Computed values

oxygen vacancy with incorporated sulfur near the interface between amorphous HfO$_2$ and the amorphous In$_2$O$_3$ beneath it, depth in a-HfO$_2$ = 2.0 Å, relative to interface 1 by HSE06 hybrid DFT (remark: one site in one model; this method missed its lab check) → A$_{iso}$(33S) of the atom with the highest spin population, q = +3 52.5 MHz
Si(001)/Si$_4$O$_5$N$_2$ system, Si dangling bond (backed by three Si, a model of the Pb1 centre) with added SH near the interface, Si side of interface 2, d = 1.1 Å by HSE06 hybrid DFT (remark: one site in one model; this method missed its lab check) → A$_{iso}$(33S) of the atom with the highest spin population, q = +1 16.0 MHz